Task: estimate the RPBE on r²SCAN+rVV10 geometries result for a shorted capacitor of polar (Pca21) ZrO2 (001) between Mo(110) electrodes (8 cation planes thick, bcc Mo strained to fit the film, abrupt single-domain model, polarization counted from cubic fluorite, with 1/2 H added for each outermost cation at its top interface, polarized away from the top interface) (remark: not checked against measurements).
Answer: change in the top electron barrier on going from the stoichiometric to the off-stoichiometric interface 0.13 eV

Task: estimate the transition-state theory with Eckart tunneling on r²SCAN-D4//ωB97X-D3(BJ) result for the gas-phase oxidative addition Rh(C2H4)(acac) + CH3OH → RhH(C2H4)(CH3O)(acac) (acac: acetylacetonate) (remark: the same calculation in ωB97M-V missed its lab check on rates; may be far slower at low pressure).
Answer: log10 of the high-pressure-limit rate constant (cm³ molecule⁻¹ s⁻¹) at 100 °C -11.0, log10 of the high-pressure-limit rate constant (cm³ molecule⁻¹ s⁻¹) at 200 °C -11.8, log10 of the high-pressure-limit rate constant (cm³ molecule⁻¹ s⁻¹) at 300 °C -12.3 and log10 of the high-pressure-limit rate constant (cm³ molecule⁻¹ s⁻¹) at 400 °C -12.6

Q: What does r²SCAN+rVV10 give for interfacial H in a coherent heterostructure of Cu(111) and two h-BN layers (solute coverage 1 atom per 0.66 nm², 1:1 coincidence cell, 0° rotation, BN strained 0.7% and 0.7%) (remark: the same calculation in r2SCAN missed its lab check; an idealized interface, with no sites tried inside the BN; may not be fully relaxed; includes a transfer of charge that parted faces wouldn't have)?
A: The change in Griffith work of interfacial separation per solute atom (Rice-Wang, negative if embrittling), solute on the BN fracture surface is 2.47 eV and the solute effect on work of separation, ΔW_sep per unit area, solute on the BN cleavage surface is 0.60 J/m^2.

Task: estimate the HSE06 (partly with r²SCAN force constants) + T-matrix and Boltzmann transport result for Rh on Ge's site in zinc-blende GeSi (F-43m) (ordered model, neutral, 1 unpaired electron, 1e20 defects/cm³) (remark: the same calculation in r2SCAN missed its lab check; leaves out scattering by the defect's spin or reorientation; rough, as its electronic state depends on the k-points; the real, disordered material conducts heat much less well).
Answer: mean phonon-defect scattering rate at 0.5 THz (force-constant perturbation only) 0.85 ns⁻¹, mean phonon-defect scattering rate at 1 THz (force-constant perturbation only) 71 ns⁻¹, mean phonon-defect scattering rate at 1.5 THz (force-constant perturbation only) 210 ns⁻¹, mean phonon-defect scattering rate at 2 THz (force-constant perturbation only) 48 ns⁻¹, mean phonon-defect scattering rate at 3 THz (force-constant perturbation only) 62 ns⁻¹ and mean phonon-defect scattering rate at 4 THz (force-constant perturbation only) 67 ns⁻¹

Task: estimate the DFT-r2SCAN result for an O atom (bonded to 4 Zn at 1.99 to 2.17 Å) in In-Zn-O in the amorphous phase (In:Zn at. ratio 1:3) (defect-free quenched configuration #5) (remark: such values missed their lab check; a learned potential made the glass).
Answer: ¹⁷O quadrupole coupling constant (C_Q) -2.76 MHz and quadrupolar asymmetry parameter η_Q 0.58

Task: estimate the HSE06 on r²SCAN geometries result for an O atom (of a hydroxyl; neighbours Zn at 2.05 Å (which has 4 O), Zn at 2.12 Å (5 O), Zn at 2.13 Å (5 O); H at 0.965 Å; 0.97 Å from the defect) at interstitial H (charge -1; as a hydroxyl; nearest metals Zn at 2.5 Å, Zn at 2.5 Å, In at 2.7 Å, Zn at 2.7 Å and Zn at 2.8 Å) in a-InGaZnO (In:Ga:Zn = 1:1:4) (remark: such values missed their lab check; a learned potential made the glass; metals trap two of the electrons, and in HSE06 such forms are almost never as stable as charge +1; includes a lasting rearrangement of the glass).
Answer: ¹⁷O quadrupole coupling constant (C_Q) -7.38 MHz and quadrupolar asymmetry parameter η_Q 0.35

Task: estimate the r²SCAN + T-matrix and Boltzmann transport result for substitutional La on the Si site in 4H-silicon carbide (P6_3mc) (4H polytype, quasi-cubic Si site, q = 0, spin moment 1 μ_B, defect density 1e20 cm⁻³) (remark: this method missed its lab check; leaves out scattering by the defect's spin or reorientation).
Answer: lattice thermal conductivity perpendicular to the c axis at 300 K 125 W/(m·K) and lattice thermal conductivity along the c axis at 300 K 113 W/(m·K)

Q: What does RPBE ΔSCF on r²SCAN+rVV10 geometries give for a Si atom (in C4H11NSi; bonded to 2 H and N, and to 3 Mo of the surface) of reacted SiH3(NEt2) (split into C4H11NSi (on Mo) and 2 × H (on Mo)) on clean (110) surface of molybdenum (0.89 nm⁻² coverage) (remark: not checked against measurements; other products may be lower)?
A: The core-level Si 2p3/2 binding-energy shift (relative to Si bonded to 3 H and N in gaseous SiH3(NEt2), after adding the adsorbate-free surface's work function) is -1.93 eV.